DFT results

Task: estimate the DFT (r2SCAN) result for Zr2Rh3Au (space group P-3m1).
Answer: shear modulus 49.4 GPa, elastic modulus (E) 136 GPa, Poisson's ratio ν 0.38, density 11.5 g/cc, B 193 GPa and universal anisotropy index A^U 3.0

Task: estimate the DFT (r2SCAN) result for Sr2IrPd3Ge4 (space group P-4m2).
Answer: shear modulus 33.3 GPa, elastic modulus (E) 89.8 GPa, Poisson's ratio ν 0.35, density 8.35 g/cc, B 97.0 GPa and universal anisotropy index A^U 1.2

Task: estimate the DFT (r2SCAN) result for AgGaGeS4 (space group I-4).
Answer: shear modulus 18.8 GPa, elastic modulus (E) 48.8 GPa, Poisson's ratio ν 0.30, density 3.95 g/cc, B 39.9 GPa and universal anisotropy index A^U 1.2
Experiment gives AgGaGeS4 (orthorhombic, Fdd2) a density of 3.9726 g/cm³ (X-ray density).

Task: estimate the r2SCAN+rVV10 result for C12H8O10P2W2 (space group P-1).
Answer: shear modulus 6.1 GPa, elastic modulus (E) 15.5 GPa, Poisson's ratio ν 0.28, density 2.68 g/cc, B 10.6 GPa and universal anisotropy index A^U 1.6

Task: estimate the DFT (r2SCAN) result for TiNb2Ge2 (space group P4/mbm).
Answer: shear modulus 108 GPa, elastic modulus (E) 270 GPa, Poisson's ratio ν 0.25, density 7.67 g/cc, B 176 GPa and universal anisotropy index A^U 0.09

Q: What does DFT (r2SCAN) give for La2Co2AlC (space group Immm)?
A: The shear modulus is 30.8 GPa, the elastic modulus (E) is 82.7 GPa, the Poisson's ratio ν is 0.34, the density is 6.27 g/cc, the B is 83.9 GPa and the universal anisotropy index A^U is 2.6.

Task: estimate the DFT (r2SCAN) result for LaIr2GeAs (space group P4/nmm).
Answer: shear modulus 68.8 GPa, elastic modulus (E) 181 GPa, Poisson's ratio ν 0.31, density 11.9 g/cc, B 162 GPa and universal anisotropy index A^U 0.03

Q: What does DFT (r2SCAN) give for Mn3Al2Ge (space group Cmmm)?
A: The shear modulus is 78.3 GPa, the elastic modulus (E) is 188 GPa, the Poisson's ratio ν is 0.20, the density is 5.81 g/cc, the B is 103 GPa and the universal anisotropy index A^U is 0.28.

Task: estimate the DFT (r2SCAN) result for CoPt6Cu (space group Fm-3m).
Answer: shear modulus 88.1 GPa, elastic modulus (E) 236 GPa, Poisson's ratio ν 0.34, density 18.6 g/cc, B 245 GPa and universal anisotropy index A^U 0.38

Q: What does DFT (r2SCAN) give for Mg4ScNb3N8 (space group R-3m)?
A: The shear modulus is 153 GPa, the elastic modulus (E) is 371 GPa, the Poisson's ratio ν is 0.21, the density is 5.25 g/cc, the B is 212 GPa and the universal anisotropy index A^U is 0.22.

Q: What does DFT (r2SCAN) give for Zr5Al11 (space group P4mm)?
A: The shear modulus is 83.3 GPa, the elastic modulus (E) is 199 GPa, the Poisson's ratio ν is 0.19, the density is 4.41 g/cc, the B is 109 GPa and the universal anisotropy index A^U is 0.06.

Q: What does DFT (r2SCAN) give for manganese aluminum germanide (space group Pnma)?
A: The shear modulus is 70.6 GPa, the elastic modulus (E) is 159 GPa, the Poisson's ratio ν is 0.13, the density is 5.91 g/cc, the B is 70.7 GPa and the universal anisotropy index A^U is 0.35.
Experimentally, MnAlGe (tetragonal, P4/nmm) has a density of 5.65 g/cm³.

Task: estimate the DFT (r2SCAN) result for La2Au4Zn3Sn (space group P-4m2).
Answer: shear modulus 21.1 GPa, elastic modulus (E) 58.9 GPa, Poisson's ratio ν 0.40, density 10.7 g/cc, B 93.6 GPa and universal anisotropy index A^U 1.4

Q: What does DFT (r2SCAN) give for Ti2CrIr (space group P4/mmm)?
A: The shear modulus is 105 GPa, the elastic modulus (E) is 264 GPa, the Poisson's ratio ν is 0.26, the density is 9.80 g/cc, the B is 187 GPa and the universal anisotropy index A^U is 0.01.

Task: estimate the r2SCAN+rVV10 result for C18H36N8O8S2 (space group P-1).
Answer: shear modulus 10.3 GPa, elastic modulus (E) 26.8 GPa, Poisson's ratio ν 0.31, density 1.51 g/cc, B 14.8 GPa and universal anisotropy index A^U 20

Q: What does DFT (r2SCAN) give for Zr3Ti2Ni3 (space group P63/mcm)?
A: The shear modulus is 44.0 GPa, the elastic modulus (E) is 119 GPa, the Poisson's ratio ν is 0.35, the density is 6.84 g/cc, the B is 135 GPa and the universal anisotropy index A^U is 0.39.